First-principles data

PET-MAD-S 1.6 (machine-learned potential) run on monoclinic C2HfN3Zr4 (Cm, no. 8), B_{C} center (site 1 of 2), 1 of 6 replaced finished: substitution energy = 1.25 eV